DFT results

| Formula | Functional | Result |
|---|---|---|
| cubic CaS(100) on tetragonal SrS2(001), coincidence cell 2 | r2SCAN+rVV10 with HSE06 band edges | valence band offset Ev(CaS) − Ev(SrS2) 0.201 eV; conduction band offset Ec(CaS) − Ec(SrS2) 1.22 eV |
| P42/nmc ZrO2(101) on P-3m1 SrZn2As2(0001) | r2SCAN+rVV10 with HSE06 band edges | valence band offset Ev(ZrO2) − Ev(SrZn2As2) -3.92 eV; conduction band offset Ec(ZrO2) − Ec(SrZn2As2) 0.681 eV |